Simulation summary

Task: estimate the r2SCAN+rVV10 result for α-PbO2-type TiO2 co-doped with 2 La on Ti sites and 2 Cl on O sites in 8 formula units (lowest arrangement found, stress-free, space group P21) (remark: not checked against measurements; the α-PbO2-type cell is partly reconstructed; the α-PbO2-type cell's phonons weren't tested).
Answer: average La bond length 2.479 Å, effective co-ordination number of lanthanum 6.2, average Ti bond length 1.902 Å and effective co-ordination number of titanium 4.6

Task: estimate the r2SCAN+rVV10 result for ilmenite LaScO3 (stress-free, space group R-3) (remark: not checked against measurements; the ilmenite-type cell's phonons weren't tested).
Answer: average La bond length 2.413 Å, effective co-ordination number of lanthanum 5.6, average Sc bond length 2.131 Å and effective co-ordination number of scandium 5.9

Task: estimate the r2SCAN+rVV10 result for Sr3Ti2O7 in the Ruddlesden-Popper structure with lanthanum on strontium sites and aluminum on titanium sites (1 La and 1 Al in 2 formula units) (lowest arrangement found, stress-free, space group Amm2) (remark: not checked against measurements).
Answer: average La bond length 2.594 Å, minimum bond length around La 2.385 Å, effective co-ordination number of lanthanum 8.4, maximum displacement d_max of La from its ideal site 0.02 Å, average Sr bond length 2.679 Å and minimum bond length around Sr 2.446 Å

Q: What does r2SCAN+rVV10 give for 4H hexagonal LaGaO3 (stress-free, space group Cc) (remark: not checked against measurements; the 4H hexagonal cell's phonons weren't tested)?
A: The average La bond length is 2.581 Å, the effective co-ordination number of lanthanum is 7.7, the average Ga bond length is 1.971 Å and the effective co-ordination number of gallium is 5.9.

Task: estimate the r2SCAN+rVV10 result for perovskite LaAlO3 ((110) film at +2% biaxial strain, space group C2/c) (remark: not checked against measurements).
Answer: average La bond length 2.660 Å, minimum bond length around La 2.515 Å, effective co-ordination number of lanthanum 11.0, maximum displacement d_max of La from its ideal site 0.00 Å, average Al bond length 1.918 Å and minimum bond length around Al 1.904 Å

Task: estimate the r2SCAN+rVV10 result for ilmenite LaLuO3 (stress-free, space group R-3) (remark: not checked against measurements; the ilmenite-type cell's phonons weren't tested).
Answer: average La bond length 2.424 Å, effective co-ordination number of lanthanum 5.7, average Lu bond length 2.217 Å and effective co-ordination number of lutetium 5.9